Computed values

Calculations on the breaking of the Si–C bond in Si(OH)₃-CH₂SiH₃ (model cluster for SiC or SiCO) by aqueous HF (3 further explicit waters, etchant at 1 mol/L, a second alternative to the lowest path found, direct path with no adduct) with r²SCAN-D4/SMD//B3LYP-D4 (remark: this method missed its lab check) yield a Gibbs free energy of activation ΔG‡ at 25 °C for the greatest climb from the reactants or any previously reached minimum of 151.0 kJ mol⁻¹.
With ωB97M-V/SMD//B3LYP-D4, we obtain for the wet-etch step in which HF and H₃O⁺ in water jointly break the Y-O bond of the Y₂O₃ cluster model Y(OH)F(H₂O)-OY(OH)₂(H₂O) (3 extra explicit H2O, [preassociated etchant] = 1 M, via initial coordination of the entering group to the metal) (remark: this method missed its lab check; the metal has fewer neighbors than in many solids, so may react far more easily than its film; the metal may hold too few waters; ωB97M-V's barriers on metals are below measured ones; forms with a further bridge, which can be much lower, were left out) a Gibbs free energy of activation ΔG‡ at 25 °C for the greatest climb from the reactants or any previously reached minimum of 46.3 kJ mol⁻¹ and a log10 of the reaction rate per bond in 1/s from the Eyring equation at 25 °C with the preassociated etchant complex at 1 M of 4.7.
With r²SCAN-D4/SMD//B3LYP-D4, we obtain for the aqueous cleavage of the Ta-N bond of TaO(OH)2-NHTaO(OH)2 (a cluster model of the oxidised surface of a nitride of Ta) by OH⁻ (3 further explicit waters, etchant at 1 mol/L, hydrolysis) (remark: this method missed its lab check; the metal has fewer neighbors than in many solids, so may react far more easily than its film; the metal may hold too few waters; ωB97M-V's barriers on metals are below measured ones; forms with a further bridge, which can be much lower, were left out) a Gibbs free energy of activation ΔG‡ at 25 °C for the greatest climb from the reactants or any previously reached minimum of 37.6 kJ mol⁻¹ and a log10 of the Eyring rate constant per bond (s⁻¹) at 25 °C and 1 M etchant of 6.2.
With ωB97M-V/SMD//B3LYP-D4, we obtain for the aqueous reaction of water with the MoO₃ model cluster MoO₂(OH)-OMoO₂OH that breaks the Mo–O bond (hydrolytic cleavage in neat water with 4 additional explicit waters) (remark: this method missed its lab check; the metal has fewer neighbors than in many solids, so may react far more easily than its film; the metal may hold too few waters; ωB97M-V's barriers on metals are below measured ones; forms with a further bridge, which can be much lower, were left out) a Gibbs free energy of activation ΔG‡ at 25 °C for the greatest climb from the reactants or any previously reached minimum of 29.7 kJ mol⁻¹ and a decadic logarithm of the Eyring–Polanyi rate per bond in s⁻¹ at 25 °C in neat water of 7.6.
With LC-ωPBE-D3(BJ)/SMD//B3LYP-D4, we obtain for the breaking of the Mo-O bond in a cluster model of MoO₃, MoO₂(OH)-OMoO₂OH, on reaction with HF₂⁻ in the aqueous phase (3 additional explicit H₂O, etchant at 1 mol L⁻¹, path starting with binding of the new group at the metal center) (remark: this method missed its lab check; a lower path may exist; the metal has fewer neighbors than in many solids, so may react far more easily than its film; the metal may hold too few waters; ωB97M-V's barriers on metals are below measured ones; forms with a further bridge, which can be much lower, were left out) a Gibbs free energy of activation ΔG‡ at 25 °C for the greatest climb from the reactants or any previously reached minimum of 25.4 kJ mol⁻¹ and a log10 of the Eyring rate constant per bond (s⁻¹) at 25 °C and 1 M etchant of 8.3.
With PBE0-D3(BJ)/SMD//B3LYP-D4, we obtain for the scission by aqueous HF₂⁻ of the W–N bond in a WO₂(OH)-NHWO₂OH cluster modeling the oxidized surface of tungsten nitride (3 additional explicit H₂O, etchant at 1 mol L⁻¹, path starting with binding of the new group at the metal center) (remark: this method missed its lab check; the metal has fewer neighbors than in many solids, so may react far more easily than its film; the metal may hold too few waters; ωB97M-V's barriers on metals are below measured ones; forms with a further bridge, which can be much lower, were left out) a Gibbs free energy of activation ΔG‡ at 25 °C for the greatest climb from the reactants or any previously reached minimum of 21.9 kJ mol⁻¹ and a log10 of the Eyring rate constant per bond (s⁻¹) at 25 °C and 1 M etchant of 9.0.
Calculations on the aqueous cleavage of the Si-F bond of Si(OH)3-F by water (2 further explicit waters, in pure water, an alternative to the lowest path found, associative path) with PBE0-D3(BJ)/SMD//B3LYP-D4 (remark: this method missed its lab check) yield a Gibbs free energy of activation ΔG‡ at 25 °C for the greatest climb from the reactants or any previously reached minimum of 82.3 kJ mol⁻¹.
Calculations on the aqueous cleavage of the Si-O bond of Si(OSiH3)2(O⁻)-OSiH3 (a cluster model of SiO2 in an alkali) by water (helped by H3PO4) (3 further explicit waters, etchant at 1 mol/L, associative path) with LC-ωPBE-D3(BJ)/SMD//B3LYP-D4 (remark: this method missed its lab check) yield a Gibbs free energy of activation ΔG‡ at 25 °C for the greatest climb from the reactants or any previously reached minimum of 54.5 kJ mol⁻¹ and a log10 of the Eyring rate constant per bond (s⁻¹) at 25 °C and 1 M etchant of 3.3.
With r²SCAN-D4/SMD//B3LYP-D4, we obtain for H₃PO₄-mediated Si–N bond breaking with H₃O⁺ participation in the Si(OH)₃-NHSiH₃ cluster model of SiN_x in aqueous media (3 extra explicit H2O, [preassociated etchant] = 1 M, associative mechanism) (remark: this method missed its lab check; ωB97M-V's Si-N barriers are far below those from measured etch rates) a Gibbs free energy of activation ΔG‡ at 25 °C for the greatest climb from the reactants or any previously reached minimum of 36.1 kJ mol⁻¹ and a log10 of the reaction rate per bond in 1/s from the Eyring equation at 25 °C with the preassociated etchant complex at 1 M of 6.5.
With r²SCAN-D4/SMD//B3LYP-D4, we obtain for the reaction of H₃O⁺(aq) with the low-k SiOCH model cluster Si(OH)₃-CH₃ that hydrolyzes the Si–C bond (dissociative route in 1 M etchant with 4 extra explicit solvent waters) (remark: this method missed its lab check; a structure keeps a stray imaginary mode; probably too high, as the hydronium must stay beside the bond) a Gibbs free energy of activation ΔG‡ at 25 °C for the greatest climb from the reactants or any previously reached minimum of 151.4 kJ mol⁻¹ and a log10 of the Eyring rate constant per bond (s⁻¹) at 25 °C and 1 M etchant of -13.7.
Calculations on the aqueous wet-etch step in which water breaks the Si-Br bond of the post-halogen-etch silicon model cluster Si(SiH₃)₃-Br (1 M etchant, no further explicit water, direct path not via an adduct) with ωB97M-V/C-PCM//B3LYP-D4 (remark: this method missed its lab check; rough, as its top isn't a saddle) yield a Gibbs free energy of activation ΔG‡ at 25 °C for the greatest climb from the reactants or any previously reached minimum of 93.6 kJ mol⁻¹ and a decadic logarithm of the Eyring–Polanyi rate per bond in s⁻¹ at 25 °C in neat water of -3.6.
With DLPNO-CCSD(T)/CBS//B3LYP-D4 plus ωB97M-V/SMD solvation, we obtain for the reaction SiH₂(SiH₃)-SiH₃ + HF₂⁻ (Si-Si cleavage, aqueous, Si cluster model) (A-type (associative) path, +1 explicit H2O, 1 M etchant) (remark: this method missed its lab check; with so few waters the barrier may be far off) a Gibbs free energy of activation ΔG‡ at 25 °C for the greatest climb from the reactants or any previously reached minimum of 122.7 kJ mol⁻¹ and a log10 of the Eyring rate constant per bond (s⁻¹) at 25 °C and 1 M etchant of -8.7.
Calculations on the reaction in which OH⁻ cleaves the B–O bond of the borosilicate glass model fragment B(OH)₂-OSi(OH)₃ in an aqueous medium (etchant at 1 mol/L, no additional explicit waters, associative path) with ωB97M-V/SMD//B3LYP-D4 (remark: this method missed its lab check; with so few waters the barrier may be far off) yield a Gibbs free energy of activation ΔG‡ at 25 °C for the greatest climb from the reactants or any previously reached minimum of 53.4 kJ mol⁻¹ and a log10 of the Eyring rate constant per bond (s⁻¹) at 25 °C and 1 M etchant of 3.4.
Calculations on the aqueous-phase HF plus H₃O⁺ step cleaving the Ge-Ge bond of GeH(GeH₃)(OH)-GeH₃ (cluster representation of germanium) (3 more explicit waters, c(etchant) = 1 mol/L, etchant preassembled, direct reaction with no adduct, alternative to the lowest route found) with LC-ωPBE-D3(BJ)/SMD//B3LYP-D4 (remark: this method missed its lab check; the vibrations don't confirm a saddle; ωB97M-V's barriers for Ge and SiGe are far above those from measured etch rates) yield a Gibbs free energy of activation ΔG‡ at 25 °C for the greatest climb from the reactants or any previously reached minimum of 169.4 kJ mol⁻¹.
With ωB97M-V/C-PCM//B3LYP-D4, we obtain for Si-Si bond oxidation by H₂O₂ in water (silicon cluster model SiH₂(SiH₃)-SiH₃) (with 2 extra water molecules treated explicitly, 1 mol L⁻¹ etchant, oxidation via a multistep mechanism) (remark: this method missed its lab check) a Gibbs free energy of activation ΔG‡ at 25 °C for the greatest climb from the reactants or any previously reached minimum of 128.2 kJ mol⁻¹ and a log10 of the Eyring rate constant per bond (s⁻¹) at 25 °C and 1 M etchant of -9.7.
Calculations on the breaking of the Sn-O bond in a cluster model of SnO₂, Sn(OH)F₂-OSn(OH)₃, on reaction with OH⁻ in the aqueous phase (explicit solvation by 3 extra waters, 1 molar etchant, hydrolytic mechanism) with PBE0-D3(BJ)/SMD//B3LYP-D4 (remark: this method missed its lab check; the metal has fewer neighbors than in many solids, so may react far more easily than its film; the metal may hold too few waters; ωB97M-V's barriers on metals are below measured ones; forms with a further bridge, which can be much lower, were left out) yield a Gibbs free energy of activation ΔG‡ at 25 °C for the greatest climb from the reactants or any previously reached minimum of 51.5 kJ mol⁻¹ and a log10 of the Eyring rate constant per bond (s⁻¹) at 25 °C and 1 M etchant of 3.8.
Calculations on silicon–carbon bond rupture by F⁻ together with NH₄⁺ in water for the Si(OH)₂F–CH₃ cluster representing a low-k organosilicate (3 extra explicit H2O, [preassociated etchant] = 1 M, associative mechanism) with LC-ωPBE-D3(BJ)/SMD//B3LYP-D4 (remark: this method missed its lab check) yield a Gibbs free energy of activation ΔG‡ at 25 °C for the greatest climb from the reactants or any previously reached minimum of 180.6 kJ mol⁻¹ and a log10 of the reaction rate per bond in 1/s from the Eyring equation at 25 °C with the preassociated etchant complex at 1 M of -18.8.
With r²SCAN-D4/SMD//B3LYP-D4, we obtain for H₃O⁺-mediated Ge–Si bond hydrolysis in GeH(OH)₂–SiH₃ (SiGe cluster model) in aqueous solution (explicit solvation by 3 further H2O, 1 mol dm⁻³ etchant, direct mechanism involving no adduct, as an alternative to the lowest route found) (remark: this method missed its lab check; probably too high, as the hydronium must stay beside the bond; ωB97M-V's barriers for Ge and SiGe are far above those from measured etch rates) a Gibbs free energy of activation ΔG‡ at 25 °C for the greatest climb from the reactants or any previously reached minimum of 196.2 kJ mol⁻¹.
With LC-ωPBE-D3(BJ)/SMD//B3LYP-D4, we obtain for the Ge–Si oxidation reaction between ClO⁻ and the Ge(SiH₃)₃–SiH₃ molecular cluster model of SiGe in aqueous solution (3 additional explicit water molecules, 1 M etchant, single-step oxidation, alternative to the lowest pathway found) (remark: this method missed its lab check; only the oxidant's O transfer was searched, and its Cl transfer may be much faster; ωB97M-V's barriers for Ge and SiGe are far above those from measured etch rates) a Gibbs free energy of activation ΔG‡ at 25 °C for the greatest climb from the reactants or any previously reached minimum of 61.8 kJ mol⁻¹.
With ωB97M-V/C-PCM//B3LYP-D4, we obtain for the aqueous cleavage of the Ge-N bond of Ge(OH)3-NHGeH3 (a cluster model of germanium oxynitride) by water (extra explicit H2O: 3, medium: pure water, path: associative, not the lowest found) (remark: this method missed its lab check) a Gibbs free energy of activation ΔG‡ at 25 °C for the greatest climb from the reactants or any previously reached minimum of 64.0 kJ mol⁻¹.
Calculations on the aqueous cleavage of the Sc-N bond of Sc(OH)F(H2O)-NHSc(OH)2(H2O) (a cluster model of ScN) by HF2⁻ (3 further explicit waters, etchant at 1 mol/L, a path on which the metal first binds the new group) with LC-ωPBE-D3(BJ)/SMD//B3LYP-D4 (remark: this method missed its lab check; the metal has fewer neighbors than in many solids, so may react far more easily than its film; the metal may hold too few waters; ωB97M-V's barriers on metals are below measured ones; forms with a further bridge, which can be much lower, were left out) yield a Gibbs free energy of activation ΔG‡ at 25 °C for the greatest climb from the reactants or any previously reached minimum of 48.7 kJ mol⁻¹ and a log10 of the Eyring rate constant per bond (s⁻¹) at 25 °C and 1 M etchant of 4.3.
Calculations on the wet-etch step in which aqueous F⁻ breaks the Si-O bond of the SiO₂ cluster model SiF₃-OSi(OH)₃ (explicit solvation by 6 further H2O, 1 mol dm⁻³ etchant, associative mechanism as an alternative to the lowest route found) with ωB97M-V/SMD//B3LYP-D4 (remark: this method missed its lab check) yield a Gibbs free energy of activation ΔG‡ at 25 °C for the greatest climb from the reactants or any previously reached minimum of 30.0 kJ mol⁻¹.
With ωB97M-V/C-PCM//B3LYP-D4, we obtain for the aqueous cleavage of the Si-H bond of SiH-H on an edge of a ten-atom cage cut from silicon and capped with H, as on a (100) face (a cluster model of silicon) by OH⁻ with N(CH3)4⁺ (3 extra explicit H2O, [preassociated etchant] = 1 M, associative mechanism) (remark: this method missed its lab check; B3LYP-D4 and ωB97M-V disagree, so the saddle may be misplaced) a Gibbs free energy of activation ΔG‡ at 25 °C for the greatest climb from the reactants or any previously reached minimum of 54.0 kJ mol⁻¹ and a log10 of the reaction rate per bond in 1/s from the Eyring equation at 25 °C with the preassociated etchant complex at 1 M of 3.3.
With LC-ωPBE-D3(BJ)/SMD//B3LYP-D4, we obtain for the aqueous oxidation of the In-As bond of InCl2(H2O)-AsH2 (a cluster model of InAs) by Br2 (3 further explicit waters, etchant at 1 mol/L, an alternative to the lowest path found, multistep oxidation) (remark: this method missed its lab check; rough, as a constrained structure stands in for a saddle; the metal has fewer neighbors than in many solids, so may react far more easily than its film; the metal may hold too few waters; ωB97M-V's barriers on metals are below measured ones) a Gibbs free energy of activation ΔG‡ at 25 °C for the greatest climb from the reactants or any previously reached minimum of 12.3 kJ mol⁻¹.
Calculations on the hydrolytic Si–N bond cleavage in the silicon nitride model cluster Si(NHSiH₃)₂(OH)–NHSiH₃ by water with CH₃COOH assistance in the aqueous phase (associative pathway, 3 additional explicit waters, etchant concentration 1 mol/L) with LC-ωPBE-D3(BJ)/SMD//B3LYP-D4 (remark: this method missed its lab check; ωB97M-V's Si-N barriers are far below those from measured etch rates) yield a Gibbs free energy of activation ΔG‡ at 25 °C for the greatest climb from the reactants or any previously reached minimum of 60.2 kJ mol⁻¹ and a log10 of the Eyring rate constant per bond (s⁻¹) at 25 °C and 1 M etchant of 2.2.